DFT results

- HF adsorbed on Pt(111): rev-vdW-DF2 (remark: this method missed its lab check on binding energies) ΔG_ads (harmonic approximation, 200 °C, 10 Pa) 0.67 eV, ΔG_ads (harmonic approximation, 300 °C, 10 Pa) 0.84 eV, ΔG_ads (harmonic approximation, 400 °C, 10 Pa) 1.00 eV
- gas-phase dissociation SiF3(StBu)⁻ (in loosely held pieces) → SiF3⁻ + StBu: ωB97M-V//ωB97X-D3(BJ) (remark: not checked against measurements) ΔE_diss(0 K) 2.51 eV
- fluorinated α-phase Al2O3(0001) with 15.3 F per square nanometre, ligand transfer F* + SiHCl(CH3)2 → H* + SiFCl(CH3)2, which hands H to a top Al atom (originally bonded to 3 O and 3 F), 1.37 nm² surface cell: rev-vdW-DF2//r²SCAN+rVV10 (remark: r2SCAN+rVV10 missed its lab check on barriers) activation energy Ea, referenced to the adsorbed state 2.97 eV, transition-state energy vs. reactants at infinite separation 2.72 eV, reverse barrier height referenced to the adsorbed products 2.40 eV, overall activation barrier including product desorption (maximum energy increase from any state to a subsequent one) 2.97 eV
- I atom loss from gaseous MgI(OH) to form Mg(OH): B2GP-PLYP-D3(BJ)//ωB97X-D3(BJ) (remark: not checked against measurements) bond strength (BDE, 0 K) 3.42 eV
- tetragonal (P42/nmc) Hf0.5Zr0.5O2 co-doped with La on 6.25% and Si on 3.12% of the cation sites, with compensating vacancies on 1.56% of the O sites, zero stress, one Zr15Hf14La2SiO63 special quasirandom structure (SQS): LDA (remark: not checked against measurements) mean electronic dielectric constant 5.29
- RuAl [Pm-3m], Sn migration by the vacancy mechanism, on Ru's site, paired with a vacancy of Ru: r2SCAN tin Bader net charge in the minimum-energy state -0.53 e, μ(Sn) in the lowest-energy state 0.0 μ_B, relaxation volume Ω_rel of the lowest-energy state 7.8 Å³, minimum Sn-Al distance in the ground state 2.75 Å, minimum Sn-Ru distance in the ground state 2.81 Å
- wurtzite AlN co-doped with Ca (16.7% of cation sites) and Hf (16.7% of cation sites), (0001)-oriented film at +3% biaxial strain, single Al32Ca8Hf8N48 special quasirandom structure: r²SCAN+rVV10 effective coordination number around N 3.5, average bond length of N 1.968 Å
- MeOH adsorbed on hydroxylated monoclinic HfO2(001), with 7.6 bridging OH per nm², non-dissociative adsorption, θ = 0.95 nm⁻²: r²SCAN+rVV10 shortest O(adsorbate)-Hf(surface) bond length 2.36 Å, shortest hydrogen bond (O-H···O), adsorbate H to acceptor 1.89 Å, largest O-H bond length change, adsorbed minus free molecule 0.026 Å, largest C-O bond length change, adsorbed minus free molecule 0.017 Å, largest C-H bond length change, adsorbed minus free molecule -0.008 Å
- gaseous LaS, name: lanthanum monosulfide: ωB97M-V without VV10//ωB97X-D3(BJ) (remark: not checked against measurements) rotationally averaged electronic polarisability in the static limit 35.7 Å³
- gas-phase reaction between MoO2F2 and SiH3 yielding MoO2F and SiH3F by abstraction: r²SCAN-D4//ωB97X-D3(BJ) (remark: the same calculation in ωB97M-V missed its lab check on transition metals' reaction enthalpies) enthalpy of reaction at 298 K -45.3 kJ mol⁻¹
- C2H2–ScSi(010) adsorption system (scandium/silicon surface termination, Miller indices in the c < a < b setting): detailed balance with unit sticking on r²SCAN+rVV10//rev-vdW-DF2 (remark: the same calculation in rev-vdW-DF2 missed its lab check on binding energies; the program warned about an electronic state) lg(k_des/s⁻¹) at T = 200 °C -6.0, lg(k_des/s⁻¹) at T = 300 °C -2.0, lg(k_des/s⁻¹) at T = 400 °C 0.8
- α-cristobalite SiO2(101) with 4.9 Q³ silanols/nm², Ga atom (bonded to 3 C, and to O of the surface) of intact adsorbed GaEt3, adsorbed at an areal density of 0.61/nm²: HSE06 ΔSCF on r²SCAN+rVV10 geometries (remark: not checked against measurements) core-level Ga 2p3/2 binding-energy shift (relative to Ga bonded to 3 C in gaseous GaEt3) -1.14 eV
- oxygen-deficient Al-doped rutile TiO2 (2 Ti-site Al and 1 O vacancy in 8 f.u.), most energetically favorable configuration examined, (001) film with -2% biaxial misfit strain, symmetry Cm, ideal rutile parent-cell axes a ≤ b: PBEsol on r²SCAN+rVV10 geometries (remark: not checked against measurements) average BEC of Al along a 3.45 e, mean Born charge of aluminum in the b direction 3.45 e, Born effective charge along c averaged over all Al ions 3.48 e, average BEC of Ti along a 5.38 e, mean Born charge of titanium in the b direction 5.38 e, Born effective charge along c averaged over all Ti ions 6.38 e
- Mn diffusion along the Cu(111)/Ti-terminated TiN(111) coincidence interface, periodic interface cell with 4:3 surface cells, 30° between the lattices, TiN strain -2.4% × -2.4%: r2SCAN (remark: this method missed its lab check; an idealized interface; may depend on the cell's width) minimum activation energy over directions, referenced to bulk diffusion -0.43 eV, difference between grain-boundary and bulk activation energies plus segregation energy (lowest-barrier direction) -0.41 eV
- β-Si3N4, S substituting for N (S_N), N site (3 × Si, 1.73–1.74 Å), q = -3: r2SCAN q_Bader(N) for one atom 3.4 Å from the defect center -2.29 e, average Bader charge of 3 N atoms 3.5 Å from the defect center -2.31 e, q_Bader(Si) for one atom 3.9 Å from the defect center 3.07 e, q_Bader(N) for one atom 4.0 Å from the defect center -2.32 e
- clean (0001) facet of Co, reaction Hf(NMe2)4 → Hf(NMe2)3* + NMe2* (Hf(NMe2)4 = tetrakis(dimethylamido)hafnium) at a full inhibitor layer of (dimethylamino)trimethylsilane (bound by SiMe3(NMe2) → SiC5H14N* + ½ H2; 2.0 per nm²), at a gas pressure of 10 Pa, in a 1.47 nm² simulation cell: transition-state theory on optB88-vdW//r²SCAN+rVV10 (remark: not checked against measurements; a structure isn't fully relaxed; from a constrained structure, not a true saddle; the inhibitors move aside, over an unknown barrier; with estimated vibrations) log10 of the forward rate constant from the adsorbed state (s⁻¹) at 250 °C -12.5
- Cu2O(100) with 5.6 bridging OH per nm² (a model of copper's native oxide), MoCl5 adsorbed on a full inhibitor layer of acetic acid (bound by AcOH + OH* → C2H3O2* + H2O; 5.6 per nm²), less one molecule per cell,, 1.43 nm² cell, gas at 10 Pa: transition-state theory on rev-vdW-DF2//r²SCAN+rVV10 (remark: not checked against measurements; with estimated vibrations) log₁₀ of the equilibrium fractional surface coverage of the undissociated molecule at 400 °C, reactions excluded -8.1
- H-terminated Si(100)-(2×1), one H per dimer atom, etch step (*Si)2(*SiH)SiH + HF(g) → (*Si)2(*SiH)SiF + H2(g) (HF replacing H), 1.18 nm² surface cell: RPBE//r²SCAN+rVV10 (remark: r2SCAN+rVV10 missed its lab check on barriers) activation energy Ea, referenced to the adsorbed state 1.33 eV, transition-state energy vs. reactants at infinite separation 1.37 eV, reverse barrier height referenced to the adsorbed products 2.20 eV, overall activation barrier including product desorption (maximum energy increase from any state to a subsequent one) 1.37 eV
- Zr2Si (zirconium silicide) [I4/mcm, tetragonal], vacancy on the Si sublattice (V_Si): r²SCAN + dilute-defect thermodynamics with r²SCAN vibrations (remark: this method missed its lab check on diffusion in compounds; uses lower magnetic states in which it wasn't relaxed) log10 of the equilibrium defect concentration per lattice site at 400 °C in the stoichiometric crystal -18.0, log10 ceq (per lattice site) at 400 °C, Si-rich by 0.2 at.% -28.3, log10 ceq (per lattice site) at 400 °C, Zr-rich by 0.2 at.% -4.1
- isolated neutral Cr–Co atom pair, lowest state found, head-on (180° c.m. scattering), c.m. energies: scalar-relativistic PBE0 (remark: not checked against measurements) minimum interatomic separation R_min in a collision at 1 eV 1.786 Å, minimum interatomic separation R_min in a collision at 3 eV 1.575 Å, minimum interatomic separation R_min in a collision at 10 eV 1.314 Å, minimum interatomic separation R_min in a collision at 30 eV 1.115 Å, minimum interatomic separation R_min in a collision at 100 eV 0.898 Å, minimum interatomic separation R_min in a collision at 300 eV 0.698 Å
- the aqueous equilibrium [AuCl(H2O)3]²⁺ + Cl⁻ ⇌ [AuCl2(H2O)2]⁺ + H2O: PBE0-D3(BJ)/SMD//B3LYP-D4 with no outer waters (remark: the same calculation in ωB97M-V/SMD missed its lab check; the method's mean absolute error on like measurements is 8.8 log units) log K for binding at 25 °C 26.5
- amorphous InGaZnO4 with 6.9 OH per nm², etch step *In + *OH + HF(g) + H2O(g) → *In-F + H2O(g) + H2O(g) (HF turning OH into H2O, with H2O as the proton's relay, with its F going to In), 1.16 nm² cell: r²SCAN+rVV10 (remark: one patch of a glass that a learned potential made; the saddle covers only a later part of the step; the surface is metastable, as it has a lower form) change in zero-point energy from the adsorbed state to the transition state 0.03 eV, zero-point energy correction to the transition-state energy, relative to the separated reactants 0.21 eV
- amorphous In-Ga-Zn oxide (In:Ga:Zn = 5:1:6), Zn atom (bonded to 5 O; 3.77 Å from the defect) at an O vacancy holding one H (charge -1; as H on metal; the missing O was bonded to 1 In, 1 Ga and 2 Zn; nearest metals Zn at 2.0 Å, In at 2.1 Å, Zn at 2.3 Å, Ga at 2.4 Å and Zn at 2.9 Å): HSE06 on r²SCAN geometries (remark: such values missed their lab check; a learned potential made the glass; it may ionize in a larger cell; metals trap two of the electrons, and in HSE06 such forms are almost never as stable as charge +1; the sign means little, as η is near 1) nuclear quadrupole coupling constant C_Q of ⁶⁷Zn -23.8 MHz
- Si–H bond breaking by F⁻ attack on Si(GeH3)(OH)2-H in water (cluster model for SiGe), associative pathway, 3 additional explicit waters, etchant concentration 1 mol/L: ωB97M-V/SMD//B3LYP-D4 (remark: this method missed its lab check) ΔEel(separated reactants → reactant complex) -57.9 kJ mol⁻¹, electronic energy of the first transition state (Si-F bond formation) relative to the separated reactants -43.0 kJ mol⁻¹, electronic energy of the first intermediate (adduct) relative to the separated reactants -55.0 kJ mol⁻¹, TS2 electronic energy (Si-H bond breaks, vs. free reactants) 9.4 kJ mol⁻¹, E_elec rel. to isolated reactants (2nd intermediate, bond broken, new group on centre) -6.3 kJ mol⁻¹, ΔE(TS3, H transfer) relative to isolated reactants 15.0 kJ mol⁻¹